Calculated properties

BaPbSn2O6 [P4/mmm], +1% uniaxial strain along [100] by SevenNet-l3i5 (machine-learned potential) -> strain energy 0.941 meV atom⁻¹, uniaxial stress (+ tensile, − compressive) 2.070 GPa
Zn2In2O5 [P63/mmc], +1% biaxial strain in the (0001) plane by DFT-PBEsol -> strain energy 2.151 meV atom⁻¹, half-trace of the in-plane stress tensor (compression negative) 2.833 GPa
Sr2AlNbO6 (strontium aluminum niobate) [P4/mmm, no. 123], uniaxially strained by -0.75% along [100] by PET-OMAD-S (machine-learned potential) -> strain energy 0.639 meV atom⁻¹, uniaxial stress (+ tensile, − compressive) -2.330 GPa
Hf4Ni7Ge6 [Im-3m, no. 229], uniaxially strained by +1.6% along [001] by MACE-MPA-0 (machine-learned potential) -> strain energy 2.391 meV atom⁻¹, uniaxial stress (+ tensile, − compressive) 3.281 GPa
Ba2TiTaO6 [P4/mmm], -2% biaxial strain in the (100) plane by PET-OMat-S (machine-learned potential) -> strain energy 11.88 meV atom⁻¹, half-trace of the in-plane stress tensor (compression negative) -7.232 GPa
In3Ga3P5As [P3m1, no. 156], [1-100]–[0001] shear strain: +3% by DFT-PBE -> strain energy 2.093 meV atom⁻¹, shear stress component 0.925 GPa
TaIrAl2 [I-4m2, no. 119], uniaxially strained by +2.4% along [110] by DFT-PBE (remark: doubtful: it includes the strain energy of another functional's geometry) -> strain energy 2.061 meV atom⁻¹
Mg2HgIn2Pb [Pm], -2% biaxial strain in the (010) plane by MACE-MPA-0 (machine-learned potential) -> strain energy 1.895 meV atom⁻¹, half-trace of the in-plane stress tensor (compression negative) -0.597 GPa
HfZr3O8 [Amm2, no. 38], -0.75% isotropic strain within the (001) plane by PET-OMAD-S+D3(BJ) (machine-learned potential) -> strain energy 2.189 meV atom⁻¹, half-trace of the in-plane stress tensor (compression negative) -4.386 GPa
Ba2SrTi3O9 [P4mm, no. 99], -2.4% isotropic strain within the (001) plane by PET-OMAD-S (machine-learned potential) -> strain energy 12.77 meV atom⁻¹, half-trace of the in-plane stress tensor (compression negative) -6.598 GPa
CdHgBr4, sheet, +3.2% uniaxial strain in its plane, at right angles to a shortest lattice vector, other dimensions held by CHGNet 0.3.0 (machine-learned potential) (remark: doubtful: it relaxed to a cell whose proportions differ from the given one's by over 8%) -> strain energy 0.745 meV atom⁻¹, in-plane uniaxial stress (+ tensile, − compressive) 0.137 N/m
Pb3WO5BrCl [Cmcm, no. 63], -3% equibiaxial strain in (010), other strain components zero by PET-OMat-S (machine-learned potential) -> strain energy 15.74 meV atom⁻¹, half-trace of the in-plane stress tensor (compression negative) -4.511 GPa